Hf₂S₇Se₃Zr₃ in Cm, monoclinic / MS0 / calculated electronic band gap: 1.02 eV
Al₂In₃N₂P₃ in Imm2, orthorhombic / r²SCAN+D3(BJ) / calculated smallest valence-to-conduction band gap at the same k-point: 0.666 eV
AgGaSr₂ in P2₁/m, monoclinic, Na at the Sr position (next to 4 Ag and 3 Ga), substituted fraction x = 1/16 / DFT-r2SCAN / D(E) averaged from about 0.4 eV below to about 0.4 eV above E_F: 0.651 states/eV per atom
Sn3As2Se6 in P-3, Sb substituting for Sn (6-fold site), 1 in 9 / DFT-PBEsol / D(E) averaged from about 0.4 eV below to about 0.4 eV above E_F: 0.318 states/eV per atom
K₂NiO₂ in I4/mmm, tetragonal / r²SCAN+rVV10 / net magnetic moment μ: 0.40 μB/atom
Ba2GaSn6 in Fm-3m, (110) surface, 14.4 Å film / DFT-HSE06 / work function: 3.38 eV
CuHf₅Rh₄ (110) in P4/mmm, tetragonal, film thickness 6.9 Å / DFT-r2SCAN / work function: 4.09 eV
CoGeNi in Pmc2₁, orthorhombic / DFT (LDA) / D(E) averaged from about 0.4 eV below to about 0.4 eV above E_F: 0.864 states/eV per atom
InBiTe in Pnma, (010) surface, 8.9 Å film / vdW-DF3-opt2 / electron affinity: 4.42 eV
Au₂BiMg in P4/mmm, tetragonal, neutral Au on the Mg site, 32-atom supercell / DFT-PBEsol / D(E) averaged from about 0.4 eV below to about 0.4 eV above E_F: 0.353 states/eV per atom
AlCa₂Ga₄Zn₃ in P4̄m2, tetragonal, neutral missing Zn atom (5-fold site), 40-atom supercell / DFT-HSE06 / D(E) averaged from about 0.4 eV below to about 0.4 eV above E_F: 0.267 states/eV per atom
Ag₃Au₄CdIn in Cm, monoclinic / DFT-r2SCAN (remark: doubtful) / mixing enthalpy with respect to C2/m Au₄Ag₃In₂ and C2/m Au₄Ag₃Cd₂: 4.619 meV per atom
Sb₂Se in P3̄m1, trigonal, Ge at the Sb position (site 3 of 3), substituted fraction x = 1/24 / OFR2 (remark: doubtful: it includes the strain energy of another functional's geometry) / substitution energy E_sub: 0.41 eV
NiSn₃ (0001) in P6₃/m, hexagonal, film thickness 4.0 Å / TM / calculated electronic band gap: 0.00 eV
1T-NbTe₂ in P3̄m1, trigonal, free-standing 2D crystal, 4 monolayers / HISS / calculated electronic band gap: 0.00 eV [experimental value: bulk NbTe2 (C2/m): band gap 0 eV (a metal, no gap)]
GaInSe₂ in P3m1, trigonal, free-standing 2D crystal, 2 monolayers / r²SCAN+D3(BJ) / ⟨d_NN⟩: 2.555 Å / vertical height h between the lowest and highest atoms: 13.34 Å / mean layer spacing: 8.156 Å